baddeleyite (ZrO<sub>2</sub>), C<sub>O</sub>-Si<sub>Zr</sub> complex, charge -2, at a 4-fold site of O, C1 symmetry, atom: the defect's C, with 1 Si, 3 Zr and 3 O as neighbours by r2SCAN meta-GGA (remark: the structure may be metastable in r2SCAN) → single-atom (Einstein) wavenumber (stiffest axis, with all other atoms held) 776 cm-1, single-atom (Einstein) wavenumber (middle axis, with all other atoms held) 608 cm-1, single-atom (Einstein) wavenumber (softest axis, with all other atoms held) 556 cm-1
amorphous Ga-Zn oxide (Ga:Zn = 1:1), O atom (bonded to 2 Ga and 1 Zn at 1.79 to 2.03 Å), defect-free, quenched sample 3 by LAK on r²SCAN geometries (remark: such values missed their lab check; a learned potential made the glass) → quadrupole coupling C_Q of ¹⁷O -4.06 MHz
otherwise Cl-passivated Ge(001)-2×1 surface, reaction SnCl4(g) → SnCl3* + Cl* (dissociative adsorption) at the two atoms of one dimer (bare Ge and bare Ge), cell cross-section 2.56 nm² parallel to the surface by HSE06-D3(BJ)//r²SCAN+rVV10 (remark: r2SCAN+rVV10 missed its lab check on barriers) → activation barrier (from the adsorbed state) 0.15 eV, transition-state energy (relative to the separated reactants) -0.72 eV, reverse barrier (from an intermediate) 1.45 eV, overall barrier (largest rise from any state to a later one) 0.15 eV
initially bare monoclinic HfO2(-111), then modified (O replaced by S: 5.3 per nm²), recoil ejection of HfS3 from the surface, kick along the outward normal to the group HfS3 as a whole with ligands that it shared with its neighbours, which has 3 Hf-O and 5 S-Hf bonds to the surface and whose Hf lies 1.44 Å below the highest atom, 1.31 nm² cell at 0 K, one trajectory after a recoil of 17.5 eV, the departing fragment being the kicked atoms with any ligands that hung on them, less any that have broken away by r²SCAN molecular dynamics → force pulling the departing fragment back (at 15.54 fs) 8.45 eV/Å, force pulling the departing fragment back (at 34.06 fs) 7.90 eV/Å, force pulling the departing fragment back (at 53.74 fs) 6.18 eV/Å, force pulling the departing fragment back (at 77.72 fs) 2.56 eV/Å, force pulling the departing fragment back (at 107.72 fs) 0.65 eV/Å, force pulling the departing fragment back (at 137.72 fs) 3.01 eV/Å
splitting of surface-bound SiH<sub>2</sub>I<sub>2</sub> into surface-bound SiH<sub>2</sub>I and I on the Co/Si-terminated (100) face of CoSi already carrying 8.5 adsorbed chlorine atoms per square nanometer, 1.17 nm² of surface per periodic cell by harmonic transition-state theory on r²SCAN+rVV10//rev-vdW-DF2 (remark: the same calculation in rev-vdW-DF2 missed its lab check on clean surfaces' barriers; the surface itself rearranges; it may split as it lands; the saddle has no imaginary mode on a rigid slab; the layer rearranges into a higher form than its reference, and a lower one may exist; the barrier may be too low, as DFT didn't follow the whole path; the slab's lower magnetic state isn't used) → log10 of the forward rate constant in s⁻¹ (200 °C) -14.9, log10 of the forward rate constant in s⁻¹ (300 °C) -10.4, log10 of the forward rate constant in s⁻¹ (400 °C) -7.2
SiH<sub>2</sub>I<sub>2</sub>(a) → SiHI<sub>2</sub>(a) + H(a) on Si-terminated t-MoSi<sub>2</sub>(112) predosed to a coverage of 5.6 I atoms/nm², 1.24 nm² of surface per periodic cell by harmonic transition-state theory on r²SCAN+rVV10//rev-vdW-DF2 (remark: the same calculation in rev-vdW-DF2 missed its lab check on clean surfaces' barriers; the surface itself rearranges; the barrier may be far too high, as the path may not begin at the reactant's lowest pose; the layer rearranges into a higher form than its reference, and a lower one may exist; the search may have missed a lower arrangement of the layer) → log10 of the forward rate constant in s⁻¹ (200 °C) -1.6, log10 of the forward rate constant in s⁻¹ (300 °C) 1.0, log10 of the forward rate constant in s⁻¹ (400 °C) 2.8
shorted FeCAP made of (001)-oriented Pca21 ZrO<sub>2</sub> and (111)-oriented, titanium-terminated TiN electrodes, 8 cation planes thick, rock-salt TiN strained to fit the film, abrupt single-domain model, polarization counted from cubic fluorite, with 1 O removed for each outermost cation at its top interface, polarized toward the top interface, at the interface that the polarization points toward by r²SCAN+rVV10 (remark: not checked against measurements; the film became distorted at an interface; the film reconstructed here) → distance from the film's outermost cations to the electrode's first plane 2.57 Å, buckling of the electrode's first plane 0.08 Å, Bader charge of the nearer half of the electrode 0.05 e/nm²
I/TiN(100) with 1.4 I atoms nm⁻² adsorbed on the originally clean surface, reaction 1/2 I2(g) → I(surface), simulation cell with a 0.71 nm² cross-section parallel to the surface by r²SCAN+rVV10 (remark: not checked against measurements) → mean reaction energy (from zero up to this coverage) -2.12 eV
clean Ir(111), band of the umbrella of CH3 bonded to C (mixed with the antisymmetric deformation of CH3 bonded to C; one mode per cell) at the reacting site after the step Pt(MeCp)Me3 → Pt(MeCp)Me2* + Me*, cell covering 1.0 square nanometres by r²SCAN+rVV10 (remark: other bonds also changed, which the equation doesn't show; the product may have lower forms) → share of the named motion in the band 74 %
reaction RhCl3* → RhCl2* + Cl* on Si-terminated MnP-type RhSi(011) (axes b < a < c) precovered with 8.2 I per nm², slab area 1.58 × 10⁻¹⁴ cm² per cell by harmonic transition-state theory on r²SCAN+rVV10//rev-vdW-DF2 (remark: the same calculation in rev-vdW-DF2 missed its lab check on clean surfaces' barriers; the saddle has no imaginary mode on a rigid slab; may be too fast, as any rise to the separated fragments isn't counted) → log10 of the reaction probability per collision from the gas (300 °C, if the layer doesn't block it) 0.0
Ca+Sn co-substituted AlN in the zinc blende structure (cation site fractions: Ca 8.33%, Sn 8.33%), 0 GPa, Al<sub>40</sub>Ca<sub>4</sub>Sn<sub>4</sub>N<sub>48</sub> quasirandom supercell, single configuration by r2SCAN meta-GGA (remark: not checked against measurements) → lattice constant a 4.485 Å
a-InZnO (In:Zn = 1:3), O atom (bonded to 3 In and 1 Zn; 3.23 Å from the defect) at an O vacancy holding one H (charge +1; as H on metal; the missing O was bonded to 1 In and 3 Zn; nearest metals Zn at 1.8 Å, Zn at 2.0 Å, In at 2.4 Å, Zn at 2.5 Å and Zn at 3.0 Å) by LAK on r²SCAN geometries (remark: such values missed their lab check; a learned potential made the glass; the sign means little, as η is near 1) → quadrupole coupling C_Q of ¹⁷O -1.75 MHz
gas-phase dissociative electron attachment e⁻ + YEt2(OH) → YEt2⁻ (rearranged) + OH by PBE0-D3(BJ)//ωB97X-D3(BJ) (remark: not checked against measurements) → thermochemical threshold energy at 0 K 4.64 eV
Mo(C<sub>6</sub>H<sub>6</sub>)<sub>2</sub>(NH<sub>3</sub>)_ads → Mo(C<sub>6</sub>H<sub>6</sub>)(NH<sub>3</sub>)_ads + C<sub>6</sub>H<sub>6</sub>_ads on Mo<sub>2</sub>N(001) (β phase, Mo/N surface termination) by harmonic transition-state theory on RPBE//rev-vdW-DF2 (remark: an adsorbate's ring lies on the surface, and has nearly left its metal; close to its periodic image, so may depend on the cell's size) → log10 of the backward rate constant in s⁻¹ (300 °C, per site at unit coverages) 3.2
bare (001) surface of monoclinic WO<sub>3</sub>, etch step CCl4(g) → CCl3 (near the surface, with no covalent bond to it) + Cl (on 1 W), where the CCl3 is held as a cation (CCl4 breaking its C-Cl bond), simulation cell with a 1.08 nm² cross-section parallel to the surface by r²SCAN+rVV10 (remark: not checked against measurements) → adsorption energy before reaction (negative if bound) -0.56 eV, reaction energy (from the separated reactants to the product) 0.25 eV
otherwise H-passivated Ge(001)-2×1 surface, reaction SiHCl3(g) → SiCl3* + H* (dissociative adsorption; SiCl3 goes to the Sn atom and H to the Ge atom) at the two atoms of one dimer (bare Ge and bare Sn), cell cross-section 2.56 nm² parallel to the surface by transition-state theory on r²SCAN+rVV10 (remark: this method missed its lab check on barriers) → log10 of the rate of crossing the barrier in s⁻¹ (from the gas at 1 Torr, per free site, 300 °C) -2.0, log10 of the rate of crossing the barrier in s⁻¹ (from the gas at 1 Torr, per free site, 400 °C) -1.5, log10 of the rate of crossing the barrier in s⁻¹ (from the gas at 1 Torr, per free site, 500 °C) -1.1, log10 of the rate constant of crossing the barrier in s⁻¹ (from the adsorbed state, 300 °C) 5.6, log10 of the rate constant of crossing the barrier in s⁻¹ (from the adsorbed state, 400 °C) 6.5, log10 of the rate constant of crossing the barrier in s⁻¹ (from the adsorbed state, 500 °C) 7.2
amorphous InGaZnO4 (cooled at 3 K/ps), Ga atom (bonded to 4 O and 1 H; to 4 O without the defect; 1.74 Å from the defect) at interstitial H (charge -1; as H on metal; nearest metals Zn at 1.6 Å, Ga at 1.7 Å, Zn at 3.0 Å, Ga at 3.2 Å and In at 3.3 Å) by r2SCAN meta-GGA (remark: not checked against measurements; a learned potential made the glass; usually not the lowest form at this charge; without the cell's charged background, about 0.2 eV higher per unit of positive charge; with the core hole its sign may differ) → initial-state Ga 1s binding-energy shift (relative to its element's mean in the defect-free film) -0.10 eV, initial-state Ga 1s binding-energy shift (relative to the same atom without the defect) -0.25 eV
single Zn atom on freestanding monolayer 1H-MoTe<sub>2</sub> with a V_Mo defect by HSE06+rVV10 on r²SCAN+rVV10 geometries (remark: not checked against measurements; a trap on the path costs more to leave) → barrier to pass through the sheet from where it lands 0.37 eV
AlN (0001) face with adsorbed fluorine (F/top-layer Al atomic ratio = 0.75), C atom (bonded to H, N and C; C-N 1.35 Å, C-C 1.37 Å) of intact adsorbed pyridine, θ = 1.00 nm⁻² by PBEsol ΔSCF on r²SCAN+rVV10 geometries (remark: not checked against measurements; the slab has an unscreened polarization field; a bond of the surface opens) → core-level C 1s binding-energy shift (relative to C bonded to H, N and C in gaseous pyridine) 0.47 eV
surface step Al(acac)(CH<sub>3</sub>)<sub>2</sub>* → Al(acac)(CH<sub>3</sub>)* + CH<sub>3</sub>* over Cu(111), acac: acetylacetonate by RPBE//rev-vdW-DF2 → energy of the transition state relative to the gas-phase reactant 1.55 eV
MgZnSe2 [P-4m2], Ge on Zn's site, an ordered alloy by r²SCAN+rVV10 with HSE06 band edges → zero phonon line (electron capture at charge +1) 1.52 eV, relaxation energy (electron capture at charge +1) 0.46 eV, mean phonon energy (electron capture at charge +1) 25 meV, lower bound on the Huang Rhys factor (electron capture at charge +1) 18.3, classical barrier to nonradiative capture (electron capture at charge +1) 0.60 eV, emission width at 300 K (electron capture at charge +1) 0.38 eV
the aqueous oxidation of the Ga-P bond of Ga(OH)2(H2O)-PH2 (a cluster model of GaP) by HO2⁻, 3 further explicit waters, etchant at 1 mol/L, multistep oxidation by PBE0-D3(BJ)/SMD//B3LYP-D4 (remark: this method missed its lab check; includes the metal's uptake of water; the metal may hold too few waters) → Gibbs energy of the reactant complex relative to the separated reactants (25 °C) -56.6 kJ/mol, Gibbs energy of the first transition state relative to the separated reactants (P-O forms, O-O breaks and 2 H transfers, 25 °C) 38.0 kJ/mol, Gibbs energy of the intermediate relative to the separated reactants (with the bond whole and no new group other than water on the metal after the oxidant has split, 25 °C) -376.4 kJ/mol, Gibbs energy of the second transition state relative to the separated reactants (Ga-P breaks and 2 H transfers, 25 °C) -326.0 kJ/mol
As-vacancy defect near the interface between HfO<sub>2</sub> and GaAs(110), IF 1, upper (110) GaAs face against HfO<sub>2</sub>, depth 7.1 Å in GaAs, NN: 4 Ga by HSE06 hybrid DFT (remark: one site in one model; a metastable level; this method missed its lab check) → transition level above valence band of GaAs (+3/+2) 0.08 eV, transition level below conduction band of GaAs (+3/+2) 1.17 eV, transition level above valence band of amorphous HfO2 (+3/+2) 3.48 eV, transition level below conduction band of amorphous HfO2 (+3/+2) 2.08 eV, transition level above valence band of GaAs (+1/0) 0.74 eV, transition level below conduction band of GaAs (+1/0) 0.51 eV
Ga segregant at the N-terminated Cu(111)/TiN(111) coincidence interface, solute coverage 1 atom per 0.66 nm², 4:3 coincidence cell, 30° rotation, TiN strained -2.4% and -2.4% by DFT (PBEsol) (remark: the same calculation in r2SCAN missed its lab check; an idealized interface, with no sites tried inside the TiN) → Rice-Wang change in the work of separation per solute atom (negative if embrittling) (solute on the TiN fracture surface) -0.91 eV